Calculated properties

Crystal & Space group & Theory & Bulk modulus [GPa] \\
\hline
Mg5Au4Ge & P4/mmm & r²SCAN & 83 \\
hexagonal ZrV$_{6}$P$_{4}$ & P$\bar{6}$m2, no. 187 & r²SCAN & 180 \\
orthorhombic Na$_{3}$BeAlSi$_{2}$O$_{8}$ & P2$_{1}$2$_{1}$2, no. 18 & r²SCAN & 80 \\
rhombohedral CsClO$_{3}$ (caesium chlorate) & R3m, no. 160 & r²SCAN & 18 \\